{"compound": "orthorhombic K2CdSn", "space_group": "Cmcm", "method": "PBEsol+D3(BJ)", "calculated occupied-unoccupied gap [eV]": 0.015}
{"compound": "stannite Cu2HgSiTe4", "system": "point defect Pt_Hg, 1 of 4 replaced", "method": "rMS-RPBEl", "calculated occupied-unoccupied gap [eV]": 0.000}
{"compound": "FeSi2", "space_group": "Cmce", "system": "Na substituting for Si (site 1 of 2), 1 in 16", "method": "EV93", "calculated occupied-unoccupied gap [eV]": 0.000}
{"compound": "chalcopyrite-type ZnSiP2", "system": "point defect Pb_Zn, 1 of 8 replaced", "method": "hybrid DFT (HSE06)", "calculated occupied-unoccupied gap [eV]": 0.000, "largest local magnetic moment (spin contribution) [Bohr magnetons]": 0.000}
{"compound": "trigonal HfSn4S2Se8", "space_group": "P3m1", "system": "point defect Fe_Sn (site 2 of 4), 1 of 12 replaced", "method": "rVV10", "remark": "doubtful: the moment doesn't fit the electron count, so bands are partly filled on this k-mesh", "calculated occupied-unoccupied gap [eV]": 0.000}
{"compound": "orthorhombic In2S3", "space_group": "Fddd", "system": "point defect V_In^× (site 1 of 2), supercell size: 40 atoms", "method": "hybrid DFT (HSE06)", "calculated occupied-unoccupied gap [eV]": 0.716, "total spin magnetic moment of the cell [Bohr magnetons]": 3, "largest local magnetic moment (spin contribution) [Bohr magnetons]": 0.604}
{"compound": "orthorhombic Tl2SnTe5", "space_group": "Fmmm", "system": "point defect Tl_Te^× (site 2 of 4), supercell size: 32 atoms", "method": "DFT (r2SCAN)", "calculated occupied-unoccupied gap [eV]": 0.000}
{"compound": "Cd3Zn4O7", "space_group": "Cm", "system": "Ga substituting for Zn (site 1 of 4), 1 in 12", "method": "DFT (PBEsol)", "calculated occupied-unoccupied gap [eV]": 0.000}
{"compound": "rhombohedral Ga5Al2As6Sb", "space_group": "R3m", "system": "point defect Mg_Al (next to 4 As), 1 of 6 replaced", "method": "DFT (PBEsol)", "remark": "doubtful: it relaxed to a cell whose proportions differ from the given one's by over 8%", "calculated occupied-unoccupied gap [eV]": 0.000}
{"compound": "trigonal Pb2Sn4S3Se3", "space_group": "P3m1", "system": "point defect V_S^× (site 2 of 3), supercell size: 36 atoms", "method": "hybrid DFT (HSE06)", "calculated occupied-unoccupied gap [eV]": 0.000}
{"compound": "tetragonal TaAs", "space_group": "I41md", "system": "point defect Be_As, 1 of 18 replaced", "method": "hybrid DFT (HSE06)", "calculated occupied-unoccupied gap [eV]": 0.000}
{"compound": "Pb7S2Te5", "space_group": "P-1", "system": "Ga substituting for Pb (next to 3 S and 3 Te), 1 in 14", "method": "DFT (PBEsol)", "calculated occupied-unoccupied gap [eV]": 0.000}